Simulation summary

With r²SCAN+D3(BJ)-ATM, we obtain for trigonal Zn3Cd2MgSe6 in #156 (remark: doubtful: it includes the strain energy of another functional's geometry) an E_f of -0.88 eV per atom.